Calculated properties

According to RPBE//rev-vdW-DF2, single I atom on the Rh(111) surface bearing 1.9 CH3C5H4 per nm² (slab area 1.57 × 10⁻¹⁴ cm² per cell) (remark: the same calculation in rev-vdW-DF2 missed its lab check on clean surfaces) has an adsorption energy (negative if bound) of -2.61 eV. According to r²SCAN+rVV10, the reaction In-O + NH3 → In-NH2 + H-O of one molecule with one In-O bond in InGaZnO4 in non-crystalline form (for one 2.19 Å In–O linkage taken as typical, its attacked In having 6 bonds to O and its outgoing O bridging 4 In at 108°, 112° and 139° to the linkage) (remark: a learned potential made the glass; other bonds change too; the attacked bond doesn't fully break) has a zero-point correction to the reaction energy (from the free gas and the empty glass) of 0.14 eV. At the HSE06 on r²SCAN geometries level, an O atom (bonded to 4 In; 2.54 Å from the defect) at an O vacancy (charge +2; the missing O was bonded to 4 In; nearest metals In at 2.3 Å, In at 2.5 Å, In at 2.6 Å, In at 2.9 Å and In at 3.2 Å) in amorphous oxide with a metal composition of In:Ga:Zn = 3:2:1 (remark: such values missed their lab check; a learned potential made the glass) shows a quadrupole coupling C_Q of ¹⁷O of -1.29 MHz. According to DFT (r2SCAN), BAs (F-43m) with C on 1.56% of the As sites (5.7×10²⁰ cm⁻³) (periodic array of neutral dopants, at the undoped r2SCAN lattice, site symmetry -43m) (remark: not checked against measurements) has a mean nearest-neighbor distance of C of 1.729 Å, a displacement of C from the lattice site of 0.00 Å and a mean nearest-neighbor distance of the replaced atom in the undoped host of 2.072 Å. At the DFT (r2SCAN) level, a Zn atom (bonded to 4 O; 3.19 Å from the defect) at interstitial H (charge -1; as H on metal; nearest metals Zn at 1.7 Å, Zn at 1.7 Å, Ga at 2.9 Å, Zn at 3.2 Å and Zn at 3.2 Å) in a-Ga-Zn-O (cation ratio Ga:Zn = 1:5) (remark: such values missed their lab check; a learned potential made the glass; usually not the lowest form at this charge) shows a quadrupole coupling C_Q of ⁶⁷Zn of 22.3 MHz and a field-gradient asymmetry η of 0.32. At the binary-encounter-Bethe (BEB) theory on G0W0 levels//ωB97X-D3(BJ) level, gaseous Si(nPr)F3 (name: trifluoro(propyl)silane) (remark: this method missed its lab check) shows a peak total electron-impact ionization cross section of 13.8 Å². At the DFT (r2SCAN) level, O interstitial near the SiO2–Si(110) interface (in a-SiO2, 4.8 Å from interface 1, bonded to 2 Si when q = 0 and to 2 Si when q = -2, EF − E_VBM(Si) = 0, O2 molecular reference) (remark: one site in one model; the defect moves or rebonds away from this site; not checked against measurements) shows a formation energy (charge 0) of 1.24 eV. At the HSE06 on r²SCAN geometries level, an O atom (bonded to 3 In and 1 Ga at 1.91 to 2.38 Å) in amorphous In-Ga oxide (In:Ga = 2:1) (defect-free, quenched sample 5) (remark: such values missed their lab check; a learned potential made the glass) shows a quadrupole coupling C_Q of ¹⁷O of -2.26 MHz. At the r²SCAN+rVV10 level, W_6 cluster on bare TiSi2(001) with the C54 (Strukturbericht) structure (remark: the thin slab distorts; the surface is metastable, as it has a lower form; this method missed its lab check; reactions weren't searched for, so a lower one may exist) shows an energy of a form that breaks surface bonds, relative to the lowest intact form of -3.33 eV. At the PBE0-D3(BJ)//ωB97X-D3(BJ) level, the product adduct in the gas-phase ligand-exchange reaction of VOCl3 with AlI3 to give VOCl2I and AlClI2 (spin multiplicity 1) (remark: not checked against measurements) shows an enthalpy at 298 K relative to the separated reactants of -79.7 kJ/mol. According to DFT (r2SCAN), an O atom (bonded to 4 Zn; 3.54 Å from the defect) (the higher in shift of 2 such) at interstitial H (charge +1; as a hydroxyl; nearest metals Zn at 2.3 Å, Zn at 2.3 Å, Zn at 2.6 Å, Zn at 2.6 Å and Zn at 2.7 Å) in a-In-Zn-O (cation ratio In:Zn = 1:5) (remark: not checked against measurements; a learned potential made the glass; without the cell's charged background, about 0.2 eV higher per unit of positive charge; with the core hole its sign may differ) has an initial-state O 1s binding-energy shift (relative to its element's mean in the defect-free film) of 0.15 eV and an initial-state O 1s binding-energy shift (relative to the same atom without the defect) of -0.17 eV. According to hybrid DFT (HSE06), oxygen vacancy in amorphous gallium–tin–zinc oxide (Ga:Sn:Zn atomic ratio 1:2:4) (average of 3 sites, O surrounded by 1 Sn + 3 Zn) (remark: a learned potential made the glass; not checked against measurements; the RPA puts such levels lower in energy; some of its traps are shallow in r2SCAN, and may ionise in a larger cell) has a transition level below conduction band (+2/0) of 0.18 eV, a transition level below conduction band (+2/0, after any downhill hop at each charge) of 0.20 eV and a transition level below conduction band (+2/0, with both charges kept at one site) of 0.18 eV. At the rev-vdW-DF2 level, SiHCl2 on TaSi2(10-12) with Si termination and an Cl precoverage of 9.2 per nm² (slab area 1.53 × 10⁻¹⁴ cm² per cell) (remark: this method missed its lab check on clean surfaces; the surface itself rearranges; the layer rearranges into a higher form than its reference, and a lower one may exist; an adsorbed state may be short-lived; the layer has a lower arrangement that the search missed; may include a further rebuilding of the surface; the layer is metastable) shows a formation energy (against HCl(g), SiH4(g) and H2(g)) of -1.00 eV and a change in adsorption energy from the clean surface (positive if weaker) of 1.46 eV. At the DFT (r2SCAN) level, Ni occupying Ru sites at the coincidence-lattice interface of RuAl(110) against Ta-terminated TaN(0001) (WC structure) (most stable solute position, Γ = 1/1.51 atoms/nm², 6:10 interface supercell, twisted by 24.7°, TaN lattice strained 1.6% and -0.5%) (remark: an idealized interface, with no sites tried inside the TaN) shows a shortest Ni-Al distance from the solute of 2.40 Å, a shortest Ni-Ru distance from the solute of 2.80 Å, a Bader charge of the Ni solute of -1.22 e and a Voronoi volume of the Ni solute of 13.0 Å³. At the RPBE on r²SCAN geometries level, Ru diffusion by exchange with a vacancy in Al3Ni2 (P-3m1) (Al-site substitutional–vacancy pair, vacancy also on the Al site) (remark: not checked against measurements; activation energies built on it missed their lab check) shows a migration barrier (within the (001) plane) of 1.33 eV, a upper bound on the migration barrier (in all three dimensions) of 1.47 eV and a top of the highest hop in which the guest moves (above the lowest guest-vacancy pair) of 1.35 eV. At the HSE06+D3(BJ)//r²SCAN+rVV10 level, a single Sn adatom on monolayer h-BN (non-reacted adsorption configuration) (remark: the same calculation in r2SCAN+rVV10 missed its lab check) shows a binding energy against the free atom (positive if bound) of 0.59 eV. At the r²SCAN+rVV10//rev-vdW-DF2 level, the reaction Ru(Me-amd)2(CO)2* → Ru(Me-amd)2(CO)* + CO* on Ru(0001) precovered with 10.1 H per nm² (1.59 nm² cell, Me-amd: N,N'-dimethylacetamidinate) (remark: the same calculation in rev-vdW-DF2 missed its lab check on clean surfaces' barriers; the search may have missed a lower arrangement of the layer) shows an activation barrier from the adsorbed reactant of 0.45 eV and an energy of the transition state relative to the gas-phase reactant of -3.94 eV. At the HISS + transition-state theory with r²SCAN prefactors level, amorphous indium zinc oxide (In:Zn = 1:1 in atomic ratio) with interstitial hydrogen (remark: a learned potential made the glass; the activation energy is too high, to judge by measurements) shows a standard deviation over samples of the activation energy of the defect's diffusivity (charge +1, 100 to 400 °C) of 0.10 eV. According to r²SCAN+rVV10, a freestanding (101)-oriented tetragonal HfO2 (P42/nmc) thin film with a thickness of 6 cation layers (hkl for a 3.6 × 3.6 × 5.2 Å cell, bare, 2 × (Hf → Nd) and 1 V_O per 45 Å² cell, dopants mid-slab) (remark: not checked against measurements; includes the doped film's leaving its phase) has a mean change on doping in the bond vectors of cation layer 1 (counted from the surface, mean of both faces) of 0.53 Å, a mean change on doping in the bond vectors of cation layer 2 (counted from the surface, mean of both faces) of 0.53 Å and a mean change on doping in the bond vectors of cation layer 3 (counted from the surface, mean of both faces) of 0.52 Å. According to harmonic transition-state theory on optB88-vdW//rev-vdW-DF2, the elementary step CH3CH(CH3)NCCH3* → CH3C(CH3)NCCH3* + H* on the Al/Cu-terminated θ-CuAl2(101) surface (remark: the same calculation in rev-vdW-DF2 missed its lab check on barriers) has a log10 of the forward rate constant in s⁻¹ (200 °C) of -0.4, a log10 of the forward rate constant in s⁻¹ (300 °C) of 1.9, a log10 of the forward rate constant in s⁻¹ (400 °C) of 3.6 and a log10 of the backward rate constant in s⁻¹ (300 °C, per site at unit coverages) of 7.4. At the DFT (r2SCAN) level, Au at the Σ7 (321)[-111] symmetric tilt grain boundary in bcc Mo (0.93 nm² per solute atom) (remark: only its sign was checked against measurements) shows a Rice-Wang change in the work of separation per solute atom (negative if embrittling) (solute at its most stable site on either fracture surface) of -1.15 eV and a change in the work of separation per area (solute at its most stable site on either fracture surface) of -0.20 J/m². At the PBEsol ΔSCF on r²SCAN+rVV10 geometries level, an In atom (bonded to 3 C, and to O of the surface) of intact adsorbed InMe3 on AlN(10-10) with 1 ML of OH on Al and 1 ML of H on N (1 ML = one per top-layer atom of that element) (adsorbate coverage of 1.08 per nm²) (remark: its lab check passed, but had no case like this; the surface is metastable, as it has a lower form; its calibration, in a metal, may not carry over) shows a core-level In 3d5/2 binding energy (from the vacuum level of the adsorbate-free surface, calibrated to one measured line) of 448.53 eV. According to r²SCAN with a full core hole, an O atom (neighbours Zn at 1.89 Å (which has 3 O), Zn at 1.99 Å (5 O), Zn at 2.00 Å (4 O), In at 2.23 Å (5 O)) in amorphous oxide with a metal composition of In:Ga:Zn = 1:3:6 (quenched sample no. 5, free of defects, convolved with a 1 eV broadening function, energies calibrated on the observed peak of ZnO) (remark: such values missed their lab check; a learned potential made the glass) has an onset of the O K-edge absorption (where the cross-section reaches 0.25 Mb) of 531.90 eV, a centroid of the O K-edge absorption (over 528 to 548 eV) of 538.49 eV, a peak energy of the O K-edge absorption (1st of 3 peaks) of 533.0 eV, a peak energy of the O K-edge absorption (2nd of 3 peaks) of 535.5 eV and a peak energy of the O K-edge absorption (3rd of 3 peaks) of 538.7 eV. At the hybrid DFT (HSE06) level, Hg on Si's site in beta-Si3N4 (P63/m) (charge -1, spin 1/2, about Cs symmetry, nucleus: Si with 4 N at 1.66 to 1.75 Å, 4.17 Å from the atom with the most spin, mean of 2 alike) (remark: the isotropic part lacks core polarization) shows a principal ²⁹Si hyperfine value (smallest in size) of 1.60 MHz, a principal ²⁹Si hyperfine value (middle in size) of 3.26 MHz and a principal ²⁹Si hyperfine value (largest in size) of 3.58 MHz.